Sc2ZrGa2 (P4/mbm, No. 127), substitutional Zn on the Ga site, 1-in-12 replacement / HSE06 / ΔE_sub: 0.77 eV
Zr2TaSe5Te (P1, No. 1), neutral missing Ta atom, supercell of 36 atoms / rev-vdW-DF2 / electronic density of states near the Fermi level (within about 0.4 eV): 0.251 states/eV per atom
Co6GaAl5 (Cmmm, No. 65) / LDA / electronic density of states near the Fermi level (within about 0.4 eV): 0.525 states/eV per atom
sillimanite (Al2SiO5), substitutional Cu on the Al site (6-fold site), 1-in-8 replacement / r2SCAN / ΔE_sub: 7.49 eV